Computed values

Crystal	Symmetry	Case	Theory	Remark	Result
Y2BaSeS2	#12	-	DFT (PBEsol)	-	density of states within about 0.4 eV of the Fermi level 0.377 states/eV per atom; energy of mixing from BaY2S3 and BaY2Se3 in the P-3m1 structure 3.318 meV/atom
PtIr6Fe	#123	neutral iridium vacancy (VIr) (next to 2 Fe, 8 Ir and 2 Pt), 32-site supercell	DFT (r2SCAN)	-	density of states within about 0.4 eV of the Fermi level 1.032 states/eV per atom; spin polarisation near the Fermi level 12.44 %; largest spin moment on one atom 3.256 μB
ZrCa2O4	#55	(100) face, t_film = 11.4 Å	HISS	doubtful: it includes the strain energy of another functional's geometry	surface energy 1.5 J/m2
Mo2Nb2CN3	#10	(110) face, t_film = 5.1 Å	hybrid DFT (HSE06)	-	density of states within about 0.2 eV of the Fermi level 0.420 states/eV per atom
AuPt5	#123	platinum-site gallium (GaPt) (site 3 of 3), site fraction 1/20	DFT (r2SCAN)	-	lattice constant a 2.807 Å; lattice constant c 11.88 Å; mean distance from the doped site to its 12 nearest neighbours 2.759 Å; change in volume per atom -0.337 %
Cr2YbSi2	#139	ytterbium-site lutetium (LuYb), site fraction 1/5	MS1	doubtful: the cell isn't fully relaxed; 4f moments left out	density of states within about 0.4 eV of the Fermi level 0.548 states/eV per atom; spin polarisation near the Fermi level 2.67 %; net spin moment of the cell 0.561 μB; largest spin moment on one atom 2.741 μB
GeSi2C2Sn	#186	-	hybrid DFT (HSE06)	doubtful	density of states within about 0.4 eV of the Fermi level 0.080 states/eV per atom
Si11C3	Cm	-	HISS+SOC	-	density of states within about 0.4 eV of the Fermi level 0.036 states/eV per atom
G-phase Al16Ni7Ti6	-	nickel-site iron (FeNi) (site 1 of 2), site fraction 1/7	DFT (PBEsol)	-	density of states within about 0.4 eV of the Fermi level 0.472 states/eV per atom
MnHfAs2	P-3m1	P substituting for As (next to 3 Hf and 3 Mn), 1 in 16	DFT (PBEsol)	-	density of states within about 0.4 eV of the Fermi level 0.513 states/eV per atom; spin polarisation near the Fermi level -10.80 %; net spin moment of the cell 25.6 μB; largest spin moment on one atom 3.163 μB
Al2Ga2YLa	#164	neutral lanthanum interstitial (La_i), relative to the pure elements, supercell of 24 atoms	PET-OMat-S (machine-learned potential)	-	formation energy 2.0 eV
Bi2Sb2SeTe5	#12	bismuth-site lead (PbBi), site fraction 1/6	HSE06+D3(BJ)	doubtful: it includes the strain energy of another functional's geometry	substitution energy 0.2 eV